1. HfTiSSe3 (space group P3m1), +1.5% uniaxial strain along [11-20]: PBE+D3(BJ) mean transverse strain -0.276 %
2. B2NP (space group R3m), +1% biaxial strain in the (0001) plane: PBE lowest optical phonon at the zone centre (negative if imaginary) 295.8 cm⁻¹